Relaxed structures from a DFT study of interstitial O near the interface of Al2O3 on GaN(0001)

They can include metastable forms and reference structures, such as a clean host or a free molecule. Learned potentials proposed many of the starting structures, and made any amorphous part.

A periodic cell (Al52Ga75H4N75O80, charge +1, net moment 1 μB), relaxed in HSE06:
286
Lattice="11.4785 0 0 -0.4415 11.47 0 -0.3313 -0.3754 23.6772" pbc="T T T"
N 7.861 5.504 0.038
N 0.796 10.09 0.05
N 8.743 2.459 0.114
N 2.531 4.011 0.071
N 10.95 4.788 0.123
N 6.535 0.176 0.24
N 0.332 1.69 0.19
N 4.752 6.285 0.153
N 6.962 8.567 0.151
N 3.9 9.367 0.191
N 1.679 7.068 0.261
N 10.045 7.839 0.296
N 9.153 10.899 0.28
Ga 5.156 1.488 0.667
Ga 2.156 2.191 0.67
Ga 7.361 3.743 0.661
Ga 4.34 4.481 0.698
Ga 2.545 10.632 0.746
Ga 8.296 0.735 0.848
Ga 10.474 3.012 0.766
Ga 1.218 5.248 0.779
Ga 9.572 6.011 0.793
Ga 6.559 6.762 0.756
Ga 3.478 7.577 0.814
Ga 0.339 8.362 0.84
Ga 5.664 9.833 0.825
Ga 10.963 11.339 0.794
Ga 8.683 9.094 0.876
N 5.174 1.449 2.67
N 2.103 2.199 2.656
N 10.503 2.975 2.726
N 7.415 3.735 2.666
N 4.367 4.511 2.65
N 1.219 5.26 2.745
N 6.54 6.806 2.719
N 2.535 10.632 2.721
N 10.947 11.374 2.74
N 8.278 0.696 2.78
N 9.608 6.025 2.751
N 3.425 7.563 2.763
N 0.352 8.329 2.784
N 8.721 9.1 2.802
N 5.637 9.861 2.766
Ga 2.6 3.984 3.191
Ga 3.421 0.949 3.349
Ga 0.346 1.694 3.348
Ga 5.665 3.218 3.31
Ga 7.833 5.508 3.348
Ga 4.778 6.291 3.332
Ga 6.496 0.191 3.368
Ga 8.727 2.484 3.367
Ga 10.922 4.753 3.372
Ga 1.665 7.037 3.394
Ga 10.048 7.812 3.386
Ga 6.955 8.583 3.396
Ga 3.861 9.361 3.372
Ga 0.789 10.117 3.4
Ga 9.168 10.889 3.392
N 3 4.107 5.077
N 6.489 0.185 5.322
N 3.39 0.954 5.326
N 0.278 1.638 5.309
N 8.757 2.452 5.329
N 5.748 3.193 5.277
N 10.822 4.764 5.343
N 7.809 5.528 5.311
N 4.812 6.374 5.293
N 10.043 7.818 5.348
N 6.966 8.623 5.343
N 3.846 9.348 5.33
N 9.147 10.874 5.343
N 1.633 7.029 5.373
N 0.768 10.111 5.353
Ga 4.615 4.583 5.929
Ga 8.262 0.677 5.965
Ga 5.171 1.461 5.957
Ga 10.5 2.949 5.985
Ga 7.467 3.727 5.961
Ga 9.531 6.057 5.969
Ga 6.551 6.855 5.957
Ga 3.424 7.556 5.956
Ga 0.316 8.347 5.992
Ga 8.726 9.104 5.983
Ga 5.617 9.877 5.962
Ga 2.536 10.615 5.983
Ga 10.89 11.348 5.998
Ga 1.962 1.986 6.115
N 2.128 3.911 6.089
Ga 0.97 5.384 6.057
N 4.378 4.525 7.843
N 8.273 0.667 7.924
N 5.154 1.449 7.906
N 7.422 3.74 7.915
N 9.575 6.033 7.925
N 6.529 6.831 7.902
N 3.397 7.547 7.906
N 0.316 8.316 7.948
N 8.741 9.089 7.934
N 5.612 9.88 7.913
N 2.516 10.601 7.932
N 11.363 -0.111 7.956
N 2.048 2.078 8.042
N 10.523 2.958 7.953
O 1.074 5.361 8.055
Ga 2.602 3.916 8.325
Ga 5.647 3.216 8.527
Ga 4.767 6.307 8.509
Ga 6.959 8.626 8.54
Ga 6.492 0.202 8.573
Ga 3.432 0.878 8.634
Ga 8.724 2.44 8.558
Ga 7.805 5.537 8.579
Ga 1.666 7.16 8.645
Ga 10.034 7.798 8.609
Ga 3.855 9.353 8.551
Ga 0.763 10.095 8.63
Ga 9.161 10.869 8.602
Ga 0.292 1.631 8.695
Ga 10.759 4.73 8.662
N 5.613 3.245 10.447
N 2.573 3.986 10.366
N 4.767 6.324 10.419
N 6.463 0.257 10.523
N 8.727 2.457 10.489
N 7.794 5.536 10.536
N 6.965 8.672 10.467
N 3.834 9.37 10.484
N 9.195 10.883 10.545
N 3.392 0.908 10.57
N 10.848 4.742 10.583
N 1.682 7.033 10.575
N 10.047 7.753 10.553
N 0.779 10.014 10.588
N 0.305 1.621 10.658
Ga 4.34 4.553 11.041
Ga 1.221 5.201 10.982
Ga 2.103 2.227 11.137
Ga 7.374 3.72 11.063
Ga 6.492 6.875 11.097
Ga 3.485 7.59 11.108
Ga 8.748 9.11 11.121
Ga 5.607 9.93 11.089
Ga 8.259 0.672 11.191
Ga 5.119 1.523 11.208
Ga 10.452 2.919 11.19
Ga 2.517 10.597 11.233
Ga 9.509 6.032 11.31
Ga 0.311 8.238 11.282
Ga -0.533 11.257 11.333
H 8.299 0.636 12.729
O 1.108 5.029 12.814
O 7.309 3.358 12.878
O 4.76 4.783 12.888
O 6.577 7.398 12.853
O 3.887 7.52 12.897
O 9.067 8.956 12.939
O 5.293 10.019 12.894
O 4.711 1.983 12.983
O 1.863 2.476 12.971
O 10.405 3.01 13.105
O -0.259 10.688 13.115
O 2.531 10.793 13.102
O 9.028 6.137 13.154
O 0.216 7.833 13.16
Al 8.132 7.673 13.694
Al 5.609 3.33 13.759
Al 0.558 3.575 13.779
Al 5.288 8.412 13.828
Al 8.721 2.914 13.913
Al 4.053 6.073 13.909
Al 0.857 6.371 13.933
Al 4.122 10.921 13.991
Al 10.559 9.186 14.104
Al 1.126 11.079 14.33
Al 2.946 2.36 14.403
O 2.451 6.185 14.74
O 8.684 1.336 14.759
O -0.253 5.241 14.841
Al 9.362 5.751 14.937
O 6.962 8.638 14.863
O 5.577 0.483 15.005
O 4.154 3.607 14.991
O 4.259 9.44 15
O 5.082 6.87 15.072
O 9.63 7.64 15.113
O 0.468 0.743 15.219
O 3.126 0.705 15.159
O 6.685 2.986 15.219
O 8.972 4.048 15.185
O 0.695 9.553 15.234
O 9.45 10.266 15.231
O 1.44 3.093 15.29
Al 10.185 0.52 15.386
Al 7.056 1.18 15.593
O 7.536 5.969 15.681
Al 7.969 9.654 15.942
Al 6.499 7.341 16.139
Al 7.462 4.243 16.29
Al 4.541 0.856 16.498
Al 2.476 6.522 16.476
Al 0.691 2.025 16.619
Al -0.102 5.162 16.644
O 7.27 11.105 16.563
Al 4.334 3.964 16.722
Al 4.095 9.189 16.69
O 10.371 1.559 16.798
O 0.765 6.669 16.801
O 2.647 8.222 16.851
Al 0.954 8.939 16.875
O 9.763 5.844 16.957
Al 9.585 7.621 17.051
O 7.953 8.298 17.094
O 6.177 1.458 17.204
O 3.828 2.364 17.276
O 5.913 4.525 17.366
O 3.204 5.216 17.405
O 5.339 8.069 17.368
O 10.733 8.906 17.445
O 0.155 3.654 17.485
O 4.007 10.782 17.48
O 8.515 3.843 17.768
Al 9.53 2.46 18.017
Al 7.149 0.366 18.077
O 1.541 1.419 18.128
O 1.53 9.814 18.451
O 8.512 1.176 18.74
Al 9.066 5.365 18.707
Al 3.287 2.312 18.957
O 9.676 7.198 19.007
Al 5.071 7.691 19.079
Al 10.297 9.354 19.113
Al 1.555 -0.035 19.175
Al 5.886 4.639 19.193
O 5.924 10.802 19.263
O -0.616 11.061 19.291
Al 0.33 3.492 19.358
O 2.157 3.682 19.389
O 10.713 4.967 19.448
Al 2.923 5.333 19.375
O 4.642 6.02 19.416
O 1.651 6.649 19.436
O 3.745 8.827 19.437
O 8.706 10.137 19.394
Al 4.109 10.661 19.377
O 10.566 2.233 19.459
O 3.395 0.595 19.604
Al 1.934 8.453 19.649
Al 9.88 0.531 19.684
O 4.811 3.27 19.669
O 7.53 5.203 19.706
Al -0.217 6.677 19.829
O 6.499 8.108 19.948
Al 7.13 9.693 19.872
O 0.096 8.508 20.088
O 1.585 -0.295 21.13
O 6.741 2.097 21.338
O 0.532 3.628 21.307
O 3.038 5.159 21.303
O 3.981 10.627 21.334
O 9.339 0.652 21.413
Al 5.244 2.941 21.538
O 5.801 4.778 21.531
O 2.033 8.642 21.472
O 3.408 2.284 21.555
O 8.96 3.864 21.585
Al 7.598 5.137 21.642
O 10.773 6.321 21.564
O 7.249 9.768 21.642
Al 3.161 0.456 21.667
O 8.017 6.927 21.733
O 4.83 7.656 21.74
Al 2.237 3.649 21.836
O 10.036 9.272 21.764
Al 0.478 9.593 21.773
Al 8.347 2.144 21.903
Al 10.605 4.521 21.908
Al 6.632 8.082 21.889
Al 4.48 5.91 21.967
Al 3.657 9.008 22.006
Al 9.624 7.535 22.146
Al 8.772 10.491 22.134
H -0.036 1.292 22.848
H 6.239 -0.231 22.898
H 1.345 6.727 22.92
N 5.273 2.859 23.637
N 3.092 0.511 23.65

A periodic cell (Al52Ga75H4N75O80, charge +1, net moment 1 μB), relaxed in HSE06:
286
Lattice="11.4785 0 0 -0.4415 11.47 0 -0.3313 -0.3754 23.6772" pbc="T T T"
N 7.859 5.497 0.043
N 0.793 10.085 0.04
N 8.748 2.456 0.118
N 2.526 4.003 0.084
N 10.958 4.788 0.141
N 6.543 0.165 0.232
N 0.338 1.689 0.196
N 4.746 6.263 0.173
N 6.96 8.553 0.152
N 3.903 9.354 0.182
N 1.676 7.055 0.277
N 10.039 7.834 0.292
N 9.156 10.893 0.277
Ga 5.164 1.475 0.659
Ga 2.165 2.183 0.685
Ga 7.361 3.736 0.664
Ga 4.322 4.461 0.735
Ga 2.546 10.616 0.731
Ga 8.301 0.73 0.846
Ga 10.478 3.009 0.772
Ga 1.227 5.234 0.817
Ga 9.57 6.009 0.796
Ga 6.553 6.75 0.764
Ga 3.478 7.568 0.816
Ga 0.333 8.36 0.83
Ga 5.664 9.823 0.82
Ga 10.965 11.338 0.79
Ga 8.68 9.089 0.874
N 5.195 1.428 2.657
N 2.127 2.18 2.666
N 10.512 2.98 2.732
N 7.415 3.726 2.669
N 4.329 4.474 2.706
N 6.519 6.787 2.729
N 2.541 10.601 2.7
N 10.95 11.383 2.737
N 8.29 0.695 2.777
N 1.232 5.253 2.796
N 9.599 6.028 2.753
N 3.425 7.549 2.762
N 0.337 8.339 2.77
N 8.712 9.099 2.803
N 5.641 9.848 2.76
Ga 3.45 0.905 3.321
Ga 0.363 1.701 3.347
Ga 5.669 3.193 3.309
Ga 2.574 3.95 3.31
Ga 7.825 5.499 3.349
Ga 4.756 6.262 3.344
Ga 6.515 0.173 3.362
Ga 8.738 2.481 3.37
Ga 10.916 4.762 3.381
Ga 1.655 7.064 3.387
Ga 10.041 7.815 3.385
Ga 6.949 8.567 3.395
Ga 3.869 9.341 3.369
Ga 0.791 10.123 3.389
Ga 9.177 10.888 3.39
N 6.537 0.155 5.315
N 3.485 0.824 5.283
N 0.369 1.716 5.315
N 8.788 2.459 5.333
N 5.753 3.156 5.272
N 2.833 3.702 5.271
N 10.808 4.8 5.347
N 7.784 5.518 5.308
N 4.731 6.261 5.307
N 1.599 7.161 5.347
N 10.028 7.831 5.346
N 6.953 8.584 5.342
N 3.872 9.3 5.326
N 0.771 10.159 5.338
N 9.18 10.887 5.342
Ga 5.215 1.412 5.947
Ga 4.546 4.46 5.947
Ga 11.364 -0.059 5.991
Ga 8.291 0.681 5.966
Ga 2.143 1.967 6.002
Ga 10.535 2.983 5.993
Ga 7.469 3.716 5.961
Ga 9.489 6.076 5.973
Ga 6.495 6.812 5.951
Ga 3.406 7.531 5.964
Ga 0.28 8.429 5.993
Ga 8.713 9.114 5.979
Ga 5.627 9.858 5.961
Ga 2.56 10.558 5.978
Ga 0.875 5.584 6.066
N 2.166 4.322 6.272
N -0.104 -0.075 7.946
N 8.286 0.677 7.922
N 5.178 1.438 7.894
N 2.102 2.106 7.936
N 7.432 3.739 7.913
N 4.405 4.5 7.869
N 9.543 6.058 7.925
N 6.509 6.832 7.896
N 3.384 7.544 7.911
N 0.298 8.362 7.947
N 8.734 9.11 7.929
N 5.614 9.88 7.91
N 2.524 10.599 7.926
N 10.537 2.988 7.953
O 0.987 5.469 8.091
Ga 2.595 3.945 8.314
Ga 5.666 3.201 8.535
Ga 4.755 6.299 8.507
Ga 6.957 8.625 8.534
Ga 6.508 0.196 8.572
Ga 3.446 0.888 8.605
Ga 0.338 1.671 8.645
Ga 8.742 2.449 8.555
Ga 7.787 5.543 8.578
Ga 10.023 7.819 8.607
Ga 3.859 9.351 8.551
Ga 0.764 10.126 8.628
Ga 9.176 10.887 8.595
Ga 10.741 4.767 8.666
Ga 1.643 7.202 8.661
N 2.559 4.005 10.346
N 4.76 6.33 10.418
N 6.469 0.259 10.521
N 3.393 0.923 10.545
N 8.732 2.464 10.486
N 5.616 3.245 10.452
N 7.786 5.543 10.535
N 6.966 8.676 10.463
N 3.837 9.378 10.483
N 9.202 10.894 10.539
N 0.321 1.641 10.62
N 10.836 4.758 10.588
N 1.677 7.058 10.588
N 10.046 7.765 10.552
N 0.782 10.031 10.583
Ga 4.338 4.557 11.031
Ga 1.21 5.222 10.973
Ga 2.107 2.243 11.125
Ga 7.377 3.725 11.065
Ga 6.486 6.88 11.095
Ga 3.482 7.6 11.111
Ga 8.748 9.122 11.118
Ga 5.61 9.933 11.088
Ga 8.265 0.681 11.187
Ga 5.121 1.524 11.203
Ga 10.46 2.929 11.175
Ga 2.521 10.612 11.221
Ga 9.502 6.043 11.309
Ga 0.306 8.258 11.287
Ga -0.526 11.277 11.319
H 8.307 0.645 12.725
O 1.109 5.036 12.807
O 7.31 3.359 12.877
O 4.754 4.782 12.882
O 6.575 7.405 12.851
O 3.887 7.523 12.898
O 9.064 8.964 12.937
O 5.295 10.022 12.893
O 4.713 1.978 12.979
O 1.867 2.483 12.96
O 10.41 3.007 13.095
O -0.258 10.698 13.105
O 2.533 10.804 13.091
O 9.022 6.144 13.152
O 0.211 7.842 13.164
Al 8.131 7.68 13.691
Al 5.609 3.33 13.755
Al 0.559 3.581 13.771
Al 5.286 8.414 13.826
Al 8.728 2.912 13.905
Al 4.051 6.073 13.906
Al 0.854 6.376 13.93
Al 4.122 10.924 13.986
Al 10.558 9.193 14.099
Al 1.127 11.086 14.322
Al 2.944 2.362 14.399
O 2.448 6.188 14.738
O 8.684 1.338 14.758
O -0.256 5.242 14.835
Al 9.357 5.753 14.932
O 6.961 8.639 14.864
O 5.576 0.483 15.005
O 4.153 3.607 14.986
O 4.254 9.442 14.997
O 5.082 6.87 15.069
O 9.626 7.642 15.112
O 0.466 0.747 15.212
O 3.124 0.707 15.154
O 6.68 2.984 15.218
O 8.971 4.047 15.178
O 0.696 9.563 15.231
O 9.451 10.267 15.229
O 1.438 3.094 15.284
Al 10.184 0.52 15.383
Al 7.055 1.181 15.592
O 7.534 5.967 15.68
Al 7.97 9.654 15.942
Al 6.498 7.34 16.136
Al 7.462 4.24 16.286
Al 4.54 0.854 16.496
Al 2.471 6.519 16.476
Al 0.69 2.023 16.615
Al -0.107 5.156 16.64
O 7.272 11.106 16.562
Al 4.333 3.963 16.718
Al 4.092 9.186 16.686
O 10.371 1.551 16.8
O 0.761 6.658 16.804
O 2.642 8.222 16.849
Al 0.955 8.952 16.873
O 9.76 5.842 16.955
Al 9.586 7.619 17.046
O 7.953 8.297 17.094
O 6.176 1.455 17.204
O 3.828 2.363 17.272
O 5.913 4.521 17.363
O 3.204 5.213 17.402
O 5.337 8.068 17.365
O 10.734 8.905 17.443
O 0.15 3.648 17.481
O 4.004 10.779 17.478
O 8.516 3.839 17.764
Al 9.532 2.457 18.016
Al 7.149 0.363 18.076
O 1.542 1.415 18.124
O 1.532 9.816 18.452
O 8.511 1.175 18.742
Al 9.065 5.362 18.704
Al 3.285 2.31 18.953
O 9.676 7.198 19.007
Al 5.069 7.683 19.075
Al 10.292 9.346 19.113
Al 1.552 -0.037 19.175
Al 5.885 4.632 19.189
O 5.923 10.799 19.262
O -0.619 11.055 19.291
Al 0.329 3.491 19.358
O 2.155 3.678 19.386
O 10.714 4.965 19.441
Al 2.923 5.328 19.376
O 4.642 6.012 19.411
O 1.653 6.644 19.438
O 3.745 8.821 19.438
O 8.702 10.133 19.394
Al 4.107 10.658 19.375
O 10.567 2.23 19.46
O 3.395 0.595 19.606
Al 1.934 8.448 19.646
Al 9.879 0.527 19.685
O 4.81 3.265 19.671
O 7.53 5.191 19.708
Al -0.216 6.672 19.826
O 6.494 8.102 19.949
Al 7.126 9.687 19.873
O 0.097 8.504 20.084
O 1.584 -0.297 21.128
O 0.533 3.627 21.312
O 3.039 5.151 21.309
O 3.98 10.62 21.332
O 9.336 0.647 21.414
O 6.741 2.1 21.352
Al 5.24 2.941 21.543
O 5.8 4.772 21.539
O 2.031 8.637 21.469
O 3.408 2.282 21.564
O 8.967 3.862 21.595
Al 7.598 5.128 21.643
O 10.775 6.316 21.565
O 7.247 9.758 21.643
Al 3.161 0.452 21.666
O 8.015 6.918 21.73
O 4.829 7.638 21.746
Al 2.236 3.644 21.849
O 10.033 9.264 21.757
Al 0.476 9.588 21.765
Al 8.351 2.141 21.908
Al 10.612 4.519 21.924
Al 6.629 8.069 21.888
Al 4.477 5.895 21.985
Al 3.658 8.997 21.998
Al 9.621 7.529 22.141
Al 8.771 10.483 22.13
H 6.251 -0.247 22.891
H -0.024 1.298 22.855
H 1.336 6.693 22.936
N 3.095 0.502 23.65
N 5.267 2.857 23.654

A periodic cell (Al52Ga75H4N75O80), relaxed in HSE06:
286
Lattice="11.4785 0 0 -0.4415 11.47 0 -0.3313 -0.3754 23.6772" pbc="T T T"
N 7.872 5.5 0.039
N 0.8 10.092 0.035
N 8.753 2.459 0.114
N 2.534 4.008 0.075
N 10.964 4.788 0.122
N 6.972 8.557 0.148
N 6.55 0.176 0.229
N 0.344 1.691 0.194
N 4.759 6.269 0.16
N 3.914 9.37 0.178
N 1.691 7.066 0.252
N 10.053 7.832 0.288
N 9.165 10.891 0.279
Ga 5.168 1.485 0.665
Ga 2.166 2.196 0.696
Ga 7.365 3.74 0.667
Ga 4.323 4.473 0.738
Ga 2.553 10.63 0.735
Ga 8.311 0.733 0.848
Ga 10.486 3.014 0.773
Ga 1.233 5.246 0.799
Ga 9.587 6.004 0.801
Ga 6.566 6.753 0.764
Ga 3.493 7.579 0.805
Ga 0.348 8.362 0.828
Ga 5.678 9.832 0.817
Ga 10.974 11.341 0.797
Ga 8.695 9.086 0.88
N 5.195 1.444 2.654
N 2.122 2.203 2.666
N 10.515 2.98 2.727
N 7.411 3.731 2.667
N 4.327 4.494 2.697
N 1.241 5.268 2.744
N 6.546 6.791 2.724
N 3.455 7.572 2.739
N 2.549 10.627 2.7
N 10.964 11.381 2.74
N 8.302 0.694 2.775
N 9.626 6.015 2.756
N 0.361 8.338 2.762
N 8.738 9.093 2.804
N 5.664 9.859 2.752
Ga 3.443 0.94 3.336
Ga 5.657 3.216 3.319
Ga 2.573 3.975 3.339
Ga 4.777 6.278 3.342
Ga 6.519 0.189 3.358
Ga 0.365 1.703 3.361
Ga 8.738 2.487 3.367
Ga 10.956 4.754 3.394
Ga 7.85 5.499 3.355
Ga 1.691 7.06 3.371
Ga 10.07 7.803 3.391
Ga 6.97 8.572 3.398
Ga 3.883 9.367 3.356
Ga 0.806 10.118 3.399
Ga 9.192 10.885 3.397
N 6.529 0.185 5.305
N 3.433 0.94 5.296
N 0.357 1.701 5.323
N 8.752 2.467 5.322
N 5.667 3.216 5.277
N 2.579 3.978 5.29
N 7.855 5.511 5.308
N 4.773 6.295 5.293
N 1.691 7.065 5.31
N 10.075 7.797 5.345
N 6.983 8.59 5.34
N 3.884 9.374 5.303
N 0.793 10.109 5.344
N 9.2 10.877 5.345
N 10.966 4.753 5.37
Ga 5.197 1.447 5.941
Ga 4.354 4.5 5.906
Ga 1.272 5.272 5.913
Ga 6.539 6.8 5.939
Ga 3.46 7.587 5.93
Ga 5.65 9.874 5.948
Ga -0.076 -0.079 5.996
Ga 8.297 0.673 5.952
Ga 2.117 2.21 5.966
Ga 10.511 2.96 5.99
Ga 7.421 3.731 5.952
Ga 9.61 6.018 5.976
Ga 0.359 8.318 5.979
Ga 8.761 9.087 5.978
Ga 2.556 10.633 5.966
N 4.439 4.508 7.844
N 1.679 5.385 7.821
N 8.282 0.623 7.903
N 5.178 1.445 7.89
N 2.101 2.217 7.929
N 10.456 2.889 7.946
N 7.443 3.722 7.908
N 9.51 6.024 7.92
N 6.524 6.84 7.881
N 3.513 7.651 7.872
N 0.357 8.299 7.935
N 8.787 9.075 7.928
N 5.658 9.893 7.892
N 2.537 10.633 7.917
N -0.066 -0.085 7.952
Ga 5.681 3.211 8.511
Ga 2.747 3.932 8.539
Ga 4.772 6.317 8.484
Ga 6.99 8.625 8.515
Ga 3.903 9.406 8.539
Ga 6.507 0.191 8.554
Ga 3.42 0.93 8.579
Ga 0.349 1.687 8.648
Ga 8.692 2.369 8.555
Ga 7.752 5.544 8.568
Ga 1.792 7.184 8.575
Ga 10.077 7.755 8.602
Ga 0.79 10.088 8.608
Ga 9.206 10.863 8.579
Ga 10.443 4.61 8.769
O 0.683 5.147 8.82
N 5.62 3.247 10.436
N 4.758 6.323 10.409
N 6.979 8.669 10.447
N 6.467 0.238 10.497
N 3.385 0.926 10.533
N 8.7 2.409 10.492
N 2.612 3.973 10.487
N 7.754 5.534 10.531
N 1.704 7.045 10.546
N 3.847 9.38 10.478
N 9.212 10.875 10.525
N 0.33 1.637 10.642
N 10.054 7.728 10.552
N 0.793 10.013 10.571
N 10.682 4.683 10.705
Ga 1.133 5.196 10.862
Ga 7.376 3.706 11.062
Ga 4.366 4.559 11.08
Ga 6.475 6.883 11.079
Ga 3.474 7.591 11.093
Ga 8.769 9.098 11.092
Ga 5.619 9.92 11.073
Ga 8.252 0.633 11.187
Ga 5.134 1.515 11.165
Ga 2.117 2.227 11.198
Ga 10.418 2.862 11.229
Ga 0.332 8.223 11.244
Ga 2.528 10.613 11.203
Ga 9.457 6.024 11.343
Ga -0.515 11.26 11.295
H 8.286 0.563 12.725
O 1.063 5.015 12.762
O 6.558 7.42 12.838
O 4.797 1.92 12.945
O 7.315 3.361 12.884
O 4.77 4.774 12.926
O 3.877 7.518 12.89
O 9.065 8.959 12.924
O 5.309 10.016 12.884
O 1.843 2.458 13.039
O 10.384 2.939 13.148
O -0.257 10.699 13.093
O 2.541 10.838 13.087
O 8.967 6.149 13.176
O 0.215 7.843 13.15
Al 8.111 7.696 13.678
Al 5.599 3.293 13.751
Al 0.512 3.591 13.77
Al 5.272 8.408 13.813
Al 8.702 2.902 13.928
Al 4.034 6.079 13.908
Al 0.838 6.351 13.881
Al 4.143 10.926 13.948
Al 10.563 9.191 14.071
Al 1.12 11.12 14.301
Al 2.838 2.39 14.524
O 2.421 6.176 14.73
O 8.648 1.322 14.765
O -0.292 5.24 14.808
Al 9.325 5.757 14.936
O 6.956 8.635 14.866
O 5.538 0.475 15.023
O 4.127 3.567 15.004
O 4.236 9.442 14.978
O 5.068 6.878 15.066
O 9.634 7.639 15.115
O 3.06 0.735 15.21
O 0.43 0.77 15.184
O 6.667 2.976 15.228
O 8.965 4.038 15.2
O 0.701 9.609 15.229
O 9.442 10.252 15.216
O 1.354 3.142 15.348
Al 10.152 0.505 15.363
Al 7.026 1.168 15.602
O 7.513 5.953 15.692
Al 7.967 9.645 15.948
Al 6.49 7.335 16.132
Al 7.456 4.228 16.304
Al 4.505 0.842 16.506
Al 2.423 6.486 16.48
Al 0.628 1.977 16.631
Al -0.154 5.069 16.611
O 7.255 11.093 16.566
Al 4.342 3.952 16.73
Al 4.063 9.164 16.664
O 10.332 1.456 16.828
O 2.587 8.21 16.833
O 0.754 6.497 16.89
Al 0.97 9.075 16.882
O 9.737 5.83 16.954
Al 9.61 7.613 17.03
O 7.966 8.285 17.092
O 6.151 1.438 17.214
O 3.815 2.361 17.295
O 5.917 4.507 17.379
O 3.232 5.216 17.402
O 5.321 8.065 17.357
O 10.764 8.898 17.441
O -0.003 3.565 17.502
O 3.978 10.755 17.468
O 8.51 3.824 17.78
Al 9.568 2.464 18.022
Al 7.151 0.367 18.082
O 1.502 1.399 18.12
O 1.548 9.848 18.465
Al 9.067 5.359 18.698
O 8.504 1.187 18.752
Al 3.307 2.326 18.984
O 9.695 7.211 19
Al 5.067 7.685 19.07
Al 10.279 9.316 19.118
Al 1.535 -0.022 19.198
Al 5.893 4.64 19.204
O 2.14 3.683 19.35
O 5.91 10.798 19.256
O -0.628 11.028 19.312
Al 0.315 3.473 19.377
Al 2.927 5.328 19.366
O 4.647 6.015 19.418
O 3.741 8.818 19.429
O 8.688 10.124 19.371
Al 4.093 10.656 19.36
O 10.566 2.204 19.498
O 10.71 4.959 19.453
O 1.671 6.647 19.459
O 3.39 0.603 19.599
Al 1.936 8.45 19.649
Al 9.865 0.51 19.681
O 4.813 3.274 19.68
O 7.538 5.205 19.707
Al -0.198 6.666 19.812
O 6.493 8.103 19.942
Al 7.117 9.69 19.869
O 0.109 8.502 20.08
O 1.582 -0.282 21.134
O 0.542 3.627 21.308
O 3.051 5.139 21.298
O 3.977 10.626 21.32
O 9.325 0.634 21.413
O 6.742 2.101 21.35
O 3.405 2.286 21.545
O 5.811 4.778 21.529
O 2.037 8.653 21.468
Al 5.246 2.946 21.558
O 8.969 3.86 21.587
Al 7.609 5.132 21.649
O 10.784 6.319 21.555
O 7.247 9.759 21.638
Al 3.163 0.458 21.671
O 8.024 6.923 21.725
O 4.832 7.646 21.741
O 10.033 9.263 21.745
Al 0.479 9.595 21.765
Al 8.354 2.139 21.904
Al 2.24 3.648 21.86
Al 10.614 4.521 21.913
Al 6.635 8.071 21.888
Al 4.483 5.899 21.975
Al 3.664 9.007 21.999
Al 9.632 7.526 22.14
Al 8.771 10.478 22.137
H 6.258 -0.229 22.887
H -0.015 1.297 22.853
H 1.352 6.715 22.911
N 3.099 0.515 23.646
N 5.269 2.867 23.646
